First-principles data

- gas-phase dissociative ionization e⁻ + InHMe2 → InMe2 + H⁺ + 2 e⁻: CCSD(T)//ωB97X-D3(BJ) (remark: not checked against measurements) 0 K thermochemical threshold energy 16.63 eV
- Br⁻ formation from gaseous BClBr by electron-induced ion-pair dissociation, leaving BCl⁺: ωB97M-V//ωB97X-D3(BJ) (remark: not checked against measurements) 0 K thermochemical threshold energy 9.22 eV
- the gas-phase dissociative ionization e⁻ + GeFI2 → GeFI⁺ + I + 2 e⁻: r2SCAN-D4//ωB97X-D3(BJ) (remark: not checked against measurements) 0 K thermochemical threshold energy 10.49 eV
- the gas-phase dissociative electron attachment e⁻ + CH3Br → CH3 + Br⁻: PBE0-D3(BJ)//ωB97X-D3(BJ) (remark: not checked against measurements) 0 K thermochemical threshold energy -0.32 eV
- F⁻ formation from gaseous SiH3F by electron-induced ion-pair dissociation, leaving SiH3⁺: PBE0-D3(BJ)//ωB97X-D3(BJ) (remark: not checked against measurements) 0 K thermochemical threshold energy 11.18 eV
- the gas-phase ion-pair formation e⁻ + SbH(NHMe)2 → SbH(NHMe)⁻ + NHMe⁺ (rearranged) + e⁻: PBE0-D3(BJ)//ωB97X-D3(BJ) (remark: not checked against measurements) 0 K thermochemical threshold energy 7.39 eV
- gas-phase dissociative electron attachment e⁻ + SnMeBr2 → SnMeBr + Br⁻: r2SCAN-D4//ωB97X-D3(BJ) (remark: not checked against measurements) 0 K thermochemical threshold energy -1.10 eV
- gas-phase dissociative electron attachment e⁻ + CoCp → Co⁻ + Cp: ωB97M-V//ωB97X-D3(BJ) (remark: not checked against measurements) 0 K thermochemical threshold energy 2.08 eV
- gas-phase ion-pair formation e⁻ + Hf(MeCp)Me(OMe) → Hf(MeCp)Me⁺ + OCH3⁻ + e⁻: ωB97M-V//ωB97X-D3(BJ) (remark: not checked against measurements) 0 K thermochemical threshold energy 9.66 eV
- gas-phase dissociative electron attachment e⁻ + TiCp(OH) → TiCp⁻ + OH: CCSD(T)//ωB97X-D3(BJ) (remark: not checked against measurements; a ground state's spin is unsure) 0 K thermochemical threshold energy 5.03 eV
- Cl⁻ formation from gaseous MoCl5(NCO) by electron-induced ion-pair dissociation, leaving MoCl4(NCO)⁺: r2SCAN-D4//ωB97X-D3(BJ) (remark: not checked against measurements) 0 K thermochemical threshold energy 6.80 eV
- gas-phase electron-impact dissociative ionization e + CF2Cl → CF2⁺ + Cl + 2e: ωB97M-V//ωB97X-D3(BJ) (remark: not checked against measurements) 0 K thermochemical threshold energy 13.41 eV
- electron-impact dissociative attachment of FeCl2(CO) gas forming FeCl(CO) and Cl⁻: PBE0-D3(BJ)//ωB97X-D3(BJ) (remark: not checked against measurements) 0 K thermochemical threshold energy 0.00 eV
- the gas-phase ion-pair formation e⁻ + AlMe(Me-amd) → AlMe⁺ + Me-amd⁻ + e⁻, Me-amd: N,N'-dimethylacetamidinato: CCSD(T)//ωB97X-D3(BJ) (remark: not checked against measurements) 0 K thermochemical threshold energy 9.48 eV
- reaction SiH(OSiH3)(g) + e⁻ → SiH(g) + SiH3O⁻(g): r2SCAN-D4//ωB97X-D3(BJ) (remark: not checked against measurements) 0 K thermochemical threshold energy 1.95 eV
- the gas-phase dissociative ionization e⁻ + Cu(CO)3 → Cu(CO)2⁺ + CO + 2 e⁻: ωB97M-V//ωB97X-D3(BJ) (remark: not checked against measurements) 0 K thermochemical threshold energy 6.64 eV
- electron-impact dissociative attachment of CH2FCF3 gas forming CF3CHF and H⁻, parent molecule: 1,1,1,2-tetrafluoroethane: B2GP-PLYP-D3(BJ)//ωB97X-D3(BJ) (remark: not checked against measurements) 0 K thermochemical threshold energy 3.73 eV
- gas-phase dissociative electron attachment e⁻ + AuMe(CNMe) → AuMe⁻ + CNMe, CNMe: methyl isocyanide: PBE0-D3(BJ)//ωB97X-D3(BJ) (remark: not checked against measurements) 0 K thermochemical threshold energy 1.32 eV
- gas-phase dissociative ionization e⁻ + AlH2(SMe) → AlH(SMe) + H⁺ + 2 e⁻: B2GP-PLYP-D3(BJ)//ωB97X-D3(BJ) (remark: not checked against measurements) 0 K thermochemical threshold energy 17.05 eV
- gas-phase dissociative ionization e⁻ + MoO2Cl(NMe2) → MoO2(NMe2)⁺ + Cl + 2 e⁻: PBE0-D3(BJ)//ωB97X-D3(BJ) (remark: not checked against measurements) 0 K thermochemical threshold energy 12.31 eV
- the gas-phase ion-pair formation e⁻ + WCl5(NCMe) → WCl5⁻ + MeCN⁺ + e⁻, NCMe: acetonitrile: ωB97M-V//ωB97X-D3(BJ) (remark: not checked against measurements) 0 K thermochemical threshold energy 9.10 eV
- gas-phase electron-impact dissociative ionization GaBrI + e⁻ → Br⁺ + GaI + 2e⁻: ωB97M-V//ωB97X-D3(BJ) (remark: not checked against measurements) 0 K thermochemical threshold energy 13.26 eV
- electron-impact dissociative attachment of HfI4 gas forming HfI3 and I⁻: r2SCAN-D4//ωB97X-D3(BJ) (remark: not checked against measurements) 0 K thermochemical threshold energy 0.69 eV
- gas-phase dissociative electron attachment e⁻ + HfCpBr3 → HfBr3⁻ + Cp: B2GP-PLYP-D3(BJ)//ωB97X-D3(BJ) (remark: not checked against measurements) 0 K thermochemical threshold energy 3.39 eV
- the gas-phase dissociative electron attachment e⁻ + TaCl2I → TaClI + Cl⁻: ωB97M-V//ωB97X-D3(BJ) (remark: not checked against measurements; a ground state's spin is unsure) 0 K thermochemical threshold energy 1.28 eV
- gas-phase electron-impact dissociative ionization e + ZrH4 → ZrH3⁺ + H + 2e: r2SCAN-D4//ωB97X-D3(BJ) (remark: not checked against measurements) 0 K thermochemical threshold energy 10.49 eV
- gas-phase ion-pair formation e⁻ + BCl2(NHMe) → BCl2⁻ + NHMe⁺ (rearranged) + e⁻: CCSD(T)//ωB97X-D3(BJ) (remark: not checked against measurements) 0 K thermochemical threshold energy 10.13 eV
- gas-phase dissociative electron attachment e⁻ + C5F12 → n-C3F7⁻ + C2F5, parent molecule: perfluoropentane: B2GP-PLYP-D3(BJ)//ωB97X-D3(BJ) (remark: not checked against measurements) 0 K thermochemical threshold energy 1.62 eV
- gas-phase electron-impact dissociative ionization Mg(SiH3)Cl + e⁻ → Cl⁺ + Mg(SiH3) + 2e⁻: ωB97M-V//ωB97X-D3(BJ) (remark: not checked against measurements) 0 K thermochemical threshold energy 17.89 eV
- Cl-loss channel forming SiHClBr⁻ in DEA to gaseous SiHCl2Br: ωB97M-V//ωB97X-D3(BJ) (remark: not checked against measurements) 0 K thermochemical threshold energy 2.19 eV
- the gas-phase dissociative ionization e⁻ + GeMe3(OtBu) → GeMe2(OtBu) + CH3⁺ + 2 e⁻: ωB97M-V//ωB97X-D3(BJ) (remark: not checked against measurements) 0 K thermochemical threshold energy 13.12 eV
- gas-phase ion-pair formation e⁻ + Ge(OMe)4 → Ge(OMe)3⁻ + OCH3⁺ (rearranged) + e⁻: B2GP-PLYP-D3(BJ)//ωB97X-D3(BJ) (remark: not checked against measurements) 0 K thermochemical threshold energy 8.61 eV